First-principles data

DFT (PBEsol) predicts that CaMgAu2 (R-3m) has a bulk modulus of 46 GPa. DFT (r2SCAN) gives La2Ga2Sn (P4/mbm) a density of states within about 0.4 eV of the Fermi level of 0.527 states/eV per atom. DFT (LDA) predicts that the (001) Tl2CdGeSe4 surface (I-42m) (thickness t = 16.7 Å) (remark: doubtful) has a work function of 5.51 eV. DFT (PBEsol) predicts that RhAuSn2 (P-3m1) has a bulk modulus of 123 GPa. DFT (PBEsol) predicts that LiCu2TaSe4 (P-42m) has an elastic constant C44 of 5.03 GPa and a Poisson's ratio (Hill average) of 0.268. HSEsol predicts that the (010) La6NO5 surface (C2/m) (thickness t = 16.3 Å) has a work function of 2.85 eV. hybrid DFT (HSE06) predicts that CsRbBr2F2 (I4mm) has a calculated smallest direct gap of 3.886 eV. DFT (PBEsol) gives the (110) MnAuCuAl surface (F-43m) (thickness t = 4.3 Å) a density of states within about 0.2 eV of the Fermi level of 0.516 states/eV per atom and a largest spin moment on one atom of 3.963 μB. hybrid DFT (HSE06) predicts that a (001) film of Ta4NbC5 (thickness of about 9 Å, with substitution of the outermost Ta by V) has a density of states within about 0.2 eV of the Fermi level of 0.405 states/eV per atom. DFT (r2SCAN) predicts that the (110) Pd3CuGa2 surface (P4/mmm) (thickness t = 8.8 Å) has a mean distance to the nearest neighbour of 2.560 Å, a distance between the film's outermost nuclei of 7.006 Å and a shortest distance between two atoms of 2.503 Å. HISS predicts that the (100) Mg2SnSiAs4 surface (I-4) (thickness t = 6.0 Å) has a calculated band gap of 1.77 eV. hybrid DFT (HSE06) predicts that Li2Al2SeTe3 (C2) has a volume of 28.1 Å³/atom. HSE12s gives a neutral vacancy on the palladium sublattice (next to 4 Fe and 8 Pd) in WFePd6 (P4/mmm) (32-atom host supercell) a density of states within about 0.4 eV of the Fermi level of 0.330 states/eV per atom, a spin polarisation near the Fermi level of 22.25 %, a net spin moment of the cell of 17.41 μB and a largest spin moment on one atom of 3.764 μB. DFT (r2SCAN) predicts that a neutral cobalt-on-hafnium antisite in HfCo5 (F-43m) (24-atom host supercell) has a density of states within about 0.4 eV of the Fermi level of 1.023 states/eV per atom, a spin polarisation near the Fermi level of -65.33 %, a net spin moment of the cell of 34.52 μB and a largest spin moment on one atom of 1.984 μB. DFT (r2SCAN) predicts that the (10-11) surface of Au7Ag6 (R-3m) (4.6 Å film) (remark: doubtful) has a work function of 4.86 eV. hybrid DFT (HSE06) gives a substitutional mercury impurity at the gallium site (site 2 of 3) in Ga3Al5As7Sb (Cm) (substituted fraction x = 1/6) a calculated widest gap near the Fermi level of 1.233 eV and a calculated gap between filled and empty levels of 0.000 eV. BEEF-vdW gives a substitutional germanium impurity at the nickel site (site 4 of 4) in MnFe8Co3Ni4 (P4mm) (25% Ge doping) (remark: doubtful) a density of states within about 0.4 eV of the Fermi level of 0.977 states/eV per atom, a spin polarisation near the Fermi level of -26.17 %, a net spin moment of the cell of 22.61 μB and a largest spin moment on one atom of 2.637 μB. DFT (PBEsol) gives a substitutional iron impurity at the tantalum site in M'-type YTaO4 (substituted fraction x = 1/4) a substitution energy of 7.26 eV. MS0 gives PbGeSi7C (Pm) (remark: doubtful: it includes the strain energy of another functional's geometry) an energy of formation of 0.32 eV/atom. DFT (PBEsol) predicts that Ba3La6Co2Cu (P-31m) has a density of 5.582 g/cm³, a mean distance to the nearest neighbour of 3.086 Å, a lattice constant a of 7.142 Å, a lattice constant c of 9.608 Å, a mean distance from Co to its 6 nearest neighbours of 2.732 Å and a mean distance from Cu to its 6 nearest neighbours of 2.906 Å. SCAN+rVV10 predicts that Cu3Au-type PtCu3 has a density of states within about 0.4 eV of the Fermi level of 0.488 states/eV per atom. HSE03 gives the (10-10) Sc8Te surface (P-62m) (thickness t = 14.5 Å) a calculated band gap of 0.00 eV. DFT (r2SCAN) predicts that a (010) film of Ru2PtGa3 (slab thickness ca. 13 Å, Miller indices {110} in the underlying cubic lattice, Fe substitution at the outermost Ru positions) has a spin polarisation near the Fermi level of -15.09 % and a largest spin moment on one atom of 2.714 μB. DFT (PBEsol) gives a substitutional rhenium impurity at the tantalum site in Ta2O5 (Cmmm) (substituted fraction x = 1/8) (remark: doubtful: the moment doesn't fit the electron count, so bands are partly filled on this k-mesh) a net spin moment of the cell of 1.33 μB and a largest spin moment on one atom of 0.599 μB.